First-principles data

crystal & space group & functional & ρλ along the worst axis [×10⁻¹⁶ Ω m²] \\
\hline
BCuInIr$_2$ & P4/mmm, #123 & r2SCAN meta-GGA & 26.4 \\
GeSiTi & Fdd2, #43 & r2SCAN meta-GGA & 14.6 \\